Simulation summary

At the RPBE//r²SCAN+rVV10 level, a neutral Te atom on Si's site in Br-covered Si(001)-2×1 (periodic surface cell, 2.36 nm²) (remark: r2SCAN+rVV10 missed its lab check; includes a rearrangement of the surface) shows a segregation energy from the ninth to the third atomic layer (under a dimer row), negative if favourable of -0.09 eV.